formula; system; theory; remark; ⟨d⟩ of the stretching bonds [Å]; bond-parallel Cartesian force constant k_∥ between the two bonded atoms [eV/Å²]
(101) surface of α-cristobalite SiO2 with 4.9 Q³ silanols/nm²; band of the symmetric C-H stretch of CH3 bonded to Al (3 modes per cell) at the reacting site after the step O-SiMe3* + [AlMe2(OiPr)]2 → O-Al2Me3(OiPr)2* + SiMe4 (earlier: SiMe3(NMe2) binds at O-H and loses NMe2 as HNMe2), cell area 1.6 nm²; r2SCAN+rVV10; the product may have lower forms; 1.097; 29.4